Co_2 supported on α-cristobalite SiO2(101) at a surface NH2 coverage of 4.9 nm⁻², unreacted adsorbed state
functional: rev-vdW-DF2
remark: the same calculation in r2SCAN+rVV10 missed its lab check; may include a change of the surface itself; rests on an intact structure that is metastable against reacting with the surface; the surface is metastable, as it has a lower form
total energy difference, heaped or upright configuration minus flat-lying configuration: -0.38 eV